Computed values

Formula; Symmetry; System; Method; Remark; Result
CGeSiSn; Pmm2, no. 25; (010) facet, 5.6 Å slab; DFT (PBEsol); -; density of states within about 0.2 eV of the Fermi energy 0.443 states/eV per atom
Ca2Cu3ZnGe4; P-4m2; neutral Cu-on-Ge antisite (site 2 of 3), 30-atom cell, from the pure elements; r2SCAN meta-GGA; -; ΔEf 0.3 eV
In2S2SeSi; P-1, no. 2; sheet, 2 layers thick; HSE06 hybrid DFT; -; EA 2.8 eV
Rh4Sc5Zr; P4/mmm, no. 123; -; HSE06 hybrid DFT; doubtful: it includes the strain energy of another functional's geometry; ΔEf -1.0 eV atom⁻¹
GeIr; Pnma, no. 62; (110) facet, 4.5 Å slab; HSE03; -; E_vac − EF 4.8 eV
MnFe3Co; -; (010) film, about 8 Å thick (on the ordered crystal's own axes), with Pt for the outermost Mn; HSE06 hybrid DFT; -; "density of states within about 0.2 eV of the Fermi energy 0.359 states/eV per atom; spin polarisation of the electronic states near the Fermi level -40.91 %; largest local magnetic moment (spin contribution) 3.596 μB"
GeIrY2; P21/m, no. 11; -; PET-OMAD-S (machine-learned potential); -; bulk modulus 93 GPa
AgAlPd7; Imm2, no. 44; -; MGGAC; -; density of states within about 0.4 eV of the Fermi energy 0.795 states/eV per atom
Ru2Co2NiAl5; R-3m; -; DFT (PBEsol); without LO-TO splitting; ω_max(Γ) 380 cm^-1
Ni2Pt2W; C2/m, no. 12; (110) facet, 9.5 Å slab; DFT (PBEsol); -; γ_surf 2.9 J/m^2
NbS8W3; R-3m, no. 166; -; rev-vdW-DF2; -; density of states within about 0.4 eV of the Fermi energy 0.390 states/eV per atom
MoSi2-type PdTi2; I4/mmm, no. 139; Mn dopant on a Pd site, on 1 of 9 sublattice sites; HSE06 hybrid DFT; doubtful; substitution energy 2.7 eV
ordered Cd0.6Zn0.4S; C2, no. 5; (100) facet, 4.5 Å slab; DFT (PBEsol); -; γ_surf 0.7 J/m^2
Sc2Zn; I4/mmm, no. 139; (100) facet, 8.1 Å slab; DFT (PBEsol); -; density of states within about 0.2 eV of the Fermi energy 1.260 states/eV per atom
AlBiS2; R-3m; (11-20) surface, 7.0 Å film; mBEEF; doubtful: it includes the strain energy of another functional's geometry; γ_surf 0.2 J/m^2
Ca2Rh; I4/mcm, no. 140; (101) facet, 4.6 Å slab; HSE06 hybrid DFT; -; theoretical VBM–CBM gap 0.0 eV